Computed values

Within r2SCAN meta-GGA, ZnAl2 (P-3m1) is found to have an ε_2^inter(0.5 eV) of 72, an ε_2^inter(0.75 eV) of 60, an ε_2^inter(1 eV) of 46, an ε_2^inter(1.25 eV) of 37, an ε_2^inter(1.5 eV) of 33 and an ε_2^inter(2 eV) of 25.
Within r2SCAN meta-GGA, ZrAuZn2 (F-43m) is found to have an ε_2^inter(3 eV) of 18 and an ε_2^inter(5 eV) of 9.2.
Mg6AgIn2 (C2/m) was studied in r2SCAN meta-GGA, where its ε_2^inter(0.5 eV) equals 107, its ε_2^inter(0.75 eV) equals 80, its ε_2^inter(1 eV) equals 52, its ε_2^inter(1.25 eV) equals 39, its ε_2^inter(1.5 eV) equals 31 and its ε_2^inter(2 eV) equals 17.
Within r2SCAN meta-GGA, monoclinic Ga8Pd3Y3 (#12) is found to have an ε_2^inter(0.5 eV) of 55, an ε_2^inter(0.75 eV) of 49, an ε_2^inter(1 eV) of 44, an ε_2^inter(1.25 eV) of 36, an ε_2^inter(1.5 eV) of 35 and an ε_2^inter(2 eV) of 23.
Within r2SCAN meta-GGA, orthorhombic AuRh5Sc6 (#65) is found to have an ε_2^inter(3 eV) of 6.7 and an ε_2^inter(5 eV) of 12.
Hf2Ta2Rh (I4/mmm) was studied in r2SCAN meta-GGA, where its ε_2^inter(0.5 eV) equals 82, its ε_2^inter(0.75 eV) equals 70, its ε_2^inter(1 eV) equals 50, its ε_2^inter(1.25 eV) equals 32, its ε_2^inter(1.5 eV) equals 21 and its ε_2^inter(2 eV) equals 19.
Zr2PtIn (P4/mmm) was studied in r2SCAN meta-GGA, where its ε_2^inter(3 eV) equals 12 and its ε_2^inter(5 eV) equals 12.
Within r2SCAN meta-GGA, tetragonal Au2InPt (#123) is found to have an ε_2^inter(0.5 eV) of 14, an ε_2^inter(0.75 eV) of 14, an ε_2^inter(1 eV) of 23, an ε_2^inter(1.25 eV) of 19, an ε_2^inter(1.5 eV) of 14 and an ε_2^inter(2 eV) of 15.